At the r2SCAN+D3(BJ)-ATM level, indium on the zinc site (site 3 of 3) in La2CuZn4Ga3 (C222, #21) (substitution level 1/12) shows a density of states within about 0.4 eV of the Fermi level of 0.395 states/eV per atom.

According to DFT (r2SCAN), cadmium on the gallium site (site 2 of 2) in monoclinic gallium(III) sulfide (substitution level 1/12) has a lattice constant a of 11.34 Å, a lattice constant b of 6.510 Å, a lattice constant c of 7.013 Å, a mean distance from the doped site to its 4 nearest neighbours of 2.509 Å and a change in volume per atom of 1.541 %.

At the hybrid DFT (HSE06) level, Hf4MoPd3(110) surface (P4/mmm, #123) (t_film = 4.6 Å) shows a work function of 3.91 eV.

At the DFT (r2SCAN) level, the (110) surface of BaLa3 (P4/mmm) (10.5 Å film) shows a work function of 2.43 eV.

At the DFT (r2SCAN) level, Mg2Cd3SeSTe3 (C2221, #20) shows an energy of formation of -0.83 eV/atom.

According to hybrid DFT (HSE06), Ba4Sn2Bi5 (P2/m, #10) has a computed band gap of 0.00 eV.

According to hybrid DFT (HSE06), the (110) surface of Ni4Cu (I4/m) (11.7 Å film) (remark: doubtful: the cells may be in different spin or electronic states, so their differences needn't come from the stated change) has a net moment of 0.66 μB/atom.

At the HISS level, the (010) surface of InAl2P3 (Cc) (17.8 Å film) shows an electron affinity of 4.03 eV.

According to DFT (PBEsol), a neutral N vacancy (next to 5 Cr and 1 Ta) in Ta2NbCr5N4 (P4mm) (48-atom cell) (remark: doubtful) has a density of states within about 0.4 eV of the Fermi level of 0.469 states/eV per atom, a spin polarisation near the Fermi level of 5.12 %, a net spin moment of the cell of 6.217 μB and a largest spin moment on one atom of 1.818 μB.

At the HISS level, Pb3SSeTe(100) surface (C2/m, #12) (t_film = 19.5 Å) shows a computed band gap of 0.99 eV.

According to hybrid DFT (HSE06), Rb4KI5(100) surface (I4/mmm, #139) (t_film = 10.2 Å) has an electron affinity of 1.61 eV.

According to hybrid DFT (HSE06), CdSiPAs(010) surface (Cc, #9) (t_film = 8.1 Å) has a mean distance to the nearest neighbour of 2.351 Å, a distance between the film's outermost nuclei of 7.221 Å and a shortest distance between two atoms of 2.230 Å.

At the DFT (PBEsol) level, aluminum on the zinc site (site 2 of 2) in Cd2ZnTe3 (P1, #1) (substitution level 1/4) shows a substitution energy of 0.86 eV.

According to DFT (PBEsol), YSc2In3N6 (Pmmm, #47) has a computed widest gap near the Fermi level of 0.226 eV and a computed gap between filled and empty levels of 0.226 eV.

At the DFT (r2SCAN) level, a neutral nitrogen-on-phosphorus antisite defect (site 1 of 2) in Ga7N2P2As3 (P1, #1) (28-site supercell) shows a computed widest gap near the Fermi level of 0.266 eV and a computed gap between filled and empty levels of 0.266 eV.

At the DFT (PBEsol) level, a neutral missing silver atom in MgAg2Ga5 (Pbam, #55) (32-site supercell) shows a density of states within about 0.4 eV of the Fermi level of 0.331 states/eV per atom.